First-principles data

* amorphous InGaZnO4 of low density (4.75 g/cm³), O atom (bonded to 2 In, 1 Ga and 1 Zn at 1.86 to 2.31 Å), defect-free, quenched sample 5: LAK on r²SCAN geometries (remark: such values missed their lab check; a learned potential made the glass) oxygen-17 quadrupolar coupling C_Q -1.76 MHz